Simulation summary

With r2SCAN+D3(BJ)-ATM, we obtain for the (112̄0) KLuO₂ surface in R3̄m, #166 (8.4 Å thick film) an electron affinity of 1.14 eV.
With SCAN+rVV10, we obtain for the (11-20) surface of Al4PAs3 in P3m1 (7.9 Å film) an electron affinity of 3.81 eV.
With HSEsol, we obtain for a 2D form of SnGeBi₄Te₈ in P2/m, #10 (1 monolayer) an electron affinity of 4.24 eV.
Calculations on the (100) BaPb₂F₅I surface in P4/nmm, #129 (12.0 Å thick film) with hybrid DFT (HSE06) yield an electron affinity of 3.10 eV.
Calculations on the (010) ZnBi₂F₈ surface in C2/m, #12 (3.7 Å thick film) with DFT (r2SCAN) yield an electron affinity of 3.30 eV.
With DFT (PBEsol), we obtain for the (112̄0) Na₃LaCl₆ surface in R3̄, #148 (14.0 Å thick film) an electron affinity of 3.08 eV.
With DFT (LDA), we obtain for the point defect Te_{S} (site 2 of 3) in a sheet of HfPt₂S₃Se₃ (1 out of 9) an electron affinity of 4.83 eV.
With DFT (LDA), we obtain for the (112̄0) InGa₂B₂P₅ surface in R3m, #160 (7.3 Å thick film) an electron affinity of 4.64 eV.
Calculations on the (100) Zn₂AlNO₂ surface in Cmc2₁, #36 (4.7 Å thick film) with r2SCAN+D3(BJ)-ATM yield an electron affinity of 3.06 eV.
Calculations on a neutral O vacancy (next to 3 Pt) in a sheet of MnPt3O8 (36-atom cell) with r2SCAN+rVV10 (remark: not the ground state) yield an electron affinity of 6.05 eV.
With r2SCAN+rVV10, we obtain for the (112̄0) LaPtSbO₆ surface in P312, #149 (10.5 Å thick film) an electron affinity of 5.02 eV.
With DFT (PBEsol), we obtain for the (010) surface of MgZn4Se4Te in Cm (8.2 Å film) an electron affinity of 3.66 eV.
With DFT (PBEsol), we obtain for a slab model of the (101̄0) surface of RbVBr₃ (t ≈ 13 Å, outermost Rb atoms replaced with Cs) an electron affinity of 2.24 eV.
Calculations on the (001) permanganate of potash surface in Pnma, #62 (11.1 Å thick film) with DFT (r2SCAN) yield an electron affinity of 5.63 eV.
With hybrid DFT (HSE06), we obtain for a 2D form of Pt₂SSe₃ (remark: doubtful) an electron affinity of 4.39 eV.
Calculations on a slab model of the (001) surface of Mg₂ZnO₃ (film thickness ~13 Å, {100}-oriented with respect to the parent cubic axes, Hg in place of the outermost Zn) with HLE17 yield an electron affinity of 3.99 eV.
With r2SCAN+D3(BJ)+SOC, we obtain for a 2D form of copper aluminium ditelluride in Pm, #6 (number of layers: 2) an electron affinity of 3.30 eV.
Calculations on the (010) CsTlTeSe₂ surface in C2/m, #12 (8.1 Å thick film) with r2SCAN+rVV10 yield an electron affinity of 3.81 eV.
Calculations on the (001) MgHf₂O₅ surface in Cmcm, #63 (10.4 Å thick film) with DFT (LDA) yield an electron affinity of 2.17 eV.
With HSE12s, we obtain for the (001) Tl₆SePo₂ surface in C2/m, #12 (8.2 Å thick film) (remark: doubtful: this k-mesh is coarse for a metal) an electron affinity of 4.05 eV.
With N12, we obtain for the (110) surface of HfZrO4 in I41/amd (5.3 Å film) an electron affinity of 1.89 eV.
Calculations on the (100) Cd₅SSe₄ surface in I4̄, #82 (19.1 Å thick film) with DFT (PBEsol) yield an electron affinity of 5.04 eV.
With DFT (PBEsol), we obtain for the (001) ScBiO₃ surface in P2₁/c, #14 (7.5 Å thick film) an electron affinity of 2.64 eV.
Calculations on the (001) PbAl₂TiO₆ surface in C2/c, #15 (11.1 Å thick film) with DFT (PBEsol) yield an electron affinity of 3.56 eV.
Calculations on the (001) PtGeTe surface in P2₁3, #198 (15.6 Å thick film) with hybrid DFT (HSE06) yield an electron affinity of 4.76 eV.
Calculations on the (001) L-Mg₂NF surface (7.5 Å thick film) with MS-B86bl yield an electron affinity of 1.88 eV.
Calculations on the (001) rutile hafnium(IV) oxide surface in P4₂/mnm, #136 (8.0 Å thick film) with HSE06@PBE yield an electron affinity of 1.66 eV. Experimentally, HfO2 (phase not stated) has an electron affinity of 2.5 eV.
Calculations on the (001) sodium monophosphide surface in P2₁2₁2₁, #19 (10.0 Å thick film) with DFT (LDA) yield an electron affinity of 1.77 eV.
Calculations on the (110) hafnium monosulfide surface in I4₁md, #109 (13.1 Å thick film) with hybrid DFT (HSE06) yield an electron affinity of 2.63 eV.
With DFT (PBEsol), we obtain for the (100) Mg₃SnSe₄ surface in I4̄2m, #121 (6.1 Å thick film) an electron affinity of 4.11 eV.
Calculations on the (100) Cs₂PdH₄ surface in P4₂/mnm, #136 (12.2 Å thick film) with hybrid DFT (HSE06) yield an electron affinity of 0.88 eV.
With DFT (r2SCAN), we obtain for the (010) Ag₂PbBr₄ surface in C2/m, #12 (11.2 Å thick film) an electron affinity of 3.78 eV.